Calculated properties

formula	symmetry	functional	result
AlIn$_{4}$As$_{5}$	Imm2	DFT-PBEsol	G$_{H}$ 28.68 GPa; polycrystalline Young's modulus (Hill) 73.93 GPa; Voigt-Reuss-Hill Poisson ratio ν$_{VRH}$ 0.289; hardness (Vickers, empirical estimate) 4.331 GPa; aggregate compressional wave velocity V$_{P}$ 4.272 km s⁻¹; transverse acoustic velocity v$_{T}$ in polycrystalline form 2.328 km s⁻¹
Ti4Mo3Cu	Pmmm	MACE-MPA-0 (machine-learned potential)	G$_{H}$ 35.66 GPa; polycrystalline Young's modulus (Hill) 98.20 GPa; Voigt-Reuss-Hill Poisson ratio ν$_{VRH}$ 0.377; aggregate compressional wave velocity V$_{P}$ 4.991 km s⁻¹; transverse acoustic velocity v$_{T}$ in polycrystalline form 2.218 km s⁻¹; Debye temperature (elastic) 298.6 K
K$_{3}$CsFr$_{2}$I$_{6}$	C2/m	PET-MAD-S 1.6+D3(BJ) (machine-learned potential)	G$_{H}$ 6.27 GPa; polycrystalline Young's modulus (Hill) 15.66 GPa; Voigt-Reuss-Hill Poisson ratio ν$_{VRH}$ 0.249; aggregate compressional wave velocity V$_{P}$ 2.182 km s⁻¹; transverse acoustic velocity v$_{T}$ in polycrystalline form 1.262 km s⁻¹; Debye temperature (elastic) 112.3 K
MoTiSi$_{2}$	Pmn2$_{1}$	DFT-PBEsol	G$_{H}$ 102.8 GPa; polycrystalline Young's modulus (Hill) 260.2 GPa; Voigt-Reuss-Hill Poisson ratio ν$_{VRH}$ 0.265; aggregate compressional wave velocity V$_{P}$ 7.421 km s⁻¹; transverse acoustic velocity v$_{T}$ in polycrystalline form 4.195 km s⁻¹; Debye temperature (elastic) 573.5 K
Y$_{4}$CNO$_{2}$	I4/mmm	MACE-MPA-0 (machine-learned potential)	G$_{H}$ 102.5 GPa; polycrystalline Young's modulus (Hill) 249.6 GPa; single-crystal elastic constant C11 285.7 GPa; single-crystal elastic constant C12 72.93 GPa; single-crystal elastic constant C13 70.27 GPa; single-crystal elastic constant C33 329.8 GPa
CsLiPdF6	P312	DFT-PBEsol	G$_{H}$ 10.74 GPa; polycrystalline Young's modulus (Hill) 28.18 GPa; single-crystal elastic constant C11 37.68 GPa; single-crystal elastic constant C12 16.50 GPa; single-crystal elastic constant C13 17.54 GPa
ZnAg$_{2}$GeTe$_{4}$	I$\bar{4}$	MACE-MPA-0 (machine-learned potential)	G$_{H}$ 12.65 GPa; polycrystalline Young's modulus (Hill) 34.02 GPa; single-crystal elastic constant C11 48.56 GPa; single-crystal elastic constant C12 31.73 GPa; single-crystal elastic constant C13 31.26 GPa; single-crystal elastic constant C33 43.11 GPa
PtSrTeO$_{6}$	P312	MACE-MPA-0 (machine-learned potential)	G$_{H}$ 40.94 GPa; polycrystalline Young's modulus (Hill) 107.2 GPa; single-crystal elastic constant C11 187.8 GPa; single-crystal elastic constant C12 86.79 GPa; single-crystal elastic constant C13 50.99 GPa; single-crystal elastic constant C33 122.3 GPa
In$_{2}$RbCsBr$_{6}$	Cm	PET-OMat-S+D3(BJ) (machine-learned potential)	G$_{H}$ 3.30 GPa; polycrystalline Young's modulus (Hill) 8.68 GPa; Γ-point frequency of the computational cell's topmost phonon branch 222.9 cm-1; E$_{mix}$ (ref. CsInBr$_{3}$ and RbInBr$_{3}$, both Imm2) 0.804 meV atom⁻¹; Voigt-Reuss-Hill Poisson ratio ν$_{VRH}$ 0.317; aggregate compressional wave velocity V$_{P}$ 1.827 km s⁻¹
Ta$_{4}$Sr$_{2}$Ca$_{5}$BaO$_{18}$	P$\bar{6}$	DFT-PBEsol	G$_{H}$ 45.67 GPa; polycrystalline Young's modulus (Hill) 118.5 GPa; Γ-point frequency of the computational cell's topmost phonon branch 793.5 cm-1; Voigt-Reuss-Hill Poisson ratio ν$_{VRH}$ 0.297; aggregate compressional wave velocity V$_{P}$ 5.265 km s⁻¹; transverse acoustic velocity v$_{T}$ in polycrystalline form 2.830 km s⁻¹
Cu3Ir4Si2	P-3m1	MACE-MPA-0 (machine-learned potential)	G$_{H}$ 79.52 GPa; polycrystalline Young's modulus (Hill) 215.4 GPa; single-crystal elastic constant C11 395.8 GPa; single-crystal elastic constant C12 225.9 GPa; single-crystal elastic constant C13 175.9 GPa; single-crystal elastic constant C33 308.6 GPa
Ga$_{5}$AlN$_{6}$	R3	GFN1-xTB (tight binding)	G$_{H}$ 51.97 GPa; polycrystalline Young's modulus (Hill) 132.4 GPa; single-crystal elastic constant C11 174.4 GPa; single-crystal elastic constant C12 64.80 GPa; single-crystal elastic constant C13 50.28 GPa; single-crystal elastic constant C33 198.7 GPa
Zn$_{3}$HgS$_{3}$Se	R3m	PET-OMat-S+D3(BJ) (machine-learned potential)	G$_{H}$ 25.53 GPa; polycrystalline Young's modulus (Hill) 67.93 GPa; single-crystal elastic constant C11 108.2 GPa; single-crystal elastic constant C12 50.75 GPa; single-crystal elastic constant C13 41.55 GPa; single-crystal elastic constant C33 116.8 GPa
PtRuNi2Si2	P4mm	PET-OMat-S (machine-learned potential)	G$_{H}$ 73.59 GPa; polycrystalline Young's modulus (Hill) 198.1 GPa; single-crystal elastic constant C11 253.0 GPa; single-crystal elastic constant C12 194.7 GPa; single-crystal elastic constant C13 172.5 GPa; single-crystal elastic constant C33 357.3 GPa
Sn$_{2}$AlGaNi$_{4}$	Pmmm	MACE-MPA-0 (machine-learned potential)	G$_{H}$ 26.89 GPa; polycrystalline Young's modulus (Hill) 75.29 GPa; Voigt-Reuss-Hill Poisson ratio ν$_{VRH}$ 0.400; aggregate compressional wave velocity V$_{P}$ 4.400 km s⁻¹; transverse acoustic velocity v$_{T}$ in polycrystalline form 1.795 km s⁻¹; Debye temperature (elastic) 250.1 K
Sn$_{2}$GeSi$_{5}$	P3m1	GFN1-xTB (tight binding)	G$_{H}$ 27.18 GPa; polycrystalline Young's modulus (Hill) 71.89 GPa; single-crystal elastic constant C11 100.4 GPa; single-crystal elastic constant C12 48.89 GPa; single-crystal elastic constant C13 42.55 GPa; single-crystal elastic constant C33 143.8 GPa
In$_{2}$HgMgF$_{10}$	P$\bar{1}$	SevenNet-0 (machine-learned potential)	G$_{H}$ 14.72 GPa; polycrystalline Young's modulus (Hill) 37.39 GPa; Voigt-Reuss-Hill Poisson ratio ν$_{VRH}$ 0.270; aggregate compressional wave velocity V$_{P}$ 3.075 km s⁻¹; transverse acoustic velocity v$_{T}$ in polycrystalline form 1.725 km s⁻¹; Debye temperature (elastic) 229.4 K
Ta2NbW3C4	Pm	PET-MAD-S 1.6 (machine-learned potential)	G$_{H}$ 139.5 GPa; polycrystalline Young's modulus (Hill) 359.1 GPa; Γ-point frequency of the computational cell's topmost phonon branch 669.2 cm-1; E$_{mix}$ (ref. TaNb$_{2}$C$_{2}$ and TaW$_{2}$C$_{2}$, both R$\bar{3}$m) -3.178 meV atom⁻¹; Voigt-Reuss-Hill Poisson ratio ν$_{VRH}$ 0.287; aggregate compressional wave velocity V$_{P}$ 5.688 km s⁻¹
KBC	P$\bar{6}$m2	DFT-PBEsol	G$_{H}$ 98.85 GPa; polycrystalline Young's modulus (Hill) 234.9 GPa; single-crystal elastic constant C11 389.6 GPa; single-crystal elastic constant C12 69.24 GPa; single-crystal elastic constant C13 -0.15 GPa; single-crystal elastic constant C33 255.3 GPa
AgNaTe	F$\bar{4}$3m	SevenNet-0 (machine-learned potential)	G$_{H}$ 9.98 GPa; polycrystalline Young's modulus (Hill) 27.07 GPa; single-crystal elastic constant C11 45.30 GPa; single-crystal elastic constant C12 24.48 GPa; single-crystal elastic constant C44 9.70 GPa; Voigt-Reuss-Hill Poisson ratio ν$_{VRH}$ 0.356
Pb6ZnSe7	I4/mmm	SevenNet-0 (machine-learned potential)	G$_{H}$ 16.58 GPa; polycrystalline Young's modulus (Hill) 42.84 GPa; single-crystal elastic constant C11 61.91 GPa; single-crystal elastic constant C12 38.81 GPa; single-crystal elastic constant C13 7.55 GPa; single-crystal elastic constant C33 78.43 GPa
Ag$_{4}$LiH$_{5}$	I4/m	SevenNet-l3i5 (machine-learned potential)	G$_{H}$ 14.25 GPa; polycrystalline Young's modulus (Hill) 40.14 GPa; single-crystal elastic constant C11 83.90 GPa; single-crystal elastic constant C12 71.66 GPa; single-crystal elastic constant C13 62.92 GPa; single-crystal elastic constant C33 90.23 GPa
RbCsGaF5	Pmmm	PET-MAD-S 1.6 (machine-learned potential)	G$_{H}$ 15.67 GPa; polycrystalline Young's modulus (Hill) 39.73 GPa; Voigt-Reuss-Hill Poisson ratio ν$_{VRH}$ 0.268; aggregate compressional wave velocity V$_{P}$ 3.514 km s⁻¹; transverse acoustic velocity v$_{T}$ in polycrystalline form 1.980 km s⁻¹; Debye temperature (elastic) 242.0 K
Zr$_{6}$CO$_{2}$	P$\bar{3}$1m	MACE-MPA-0 (machine-learned potential)	G$_{H}$ 67.69 GPa; polycrystalline Young's modulus (Hill) 178.4 GPa; single-crystal elastic constant C11 256.2 GPa; single-crystal elastic constant C12 115.5 GPa; single-crystal elastic constant C13 117.2 GPa; single-crystal elastic constant C33 260.8 GPa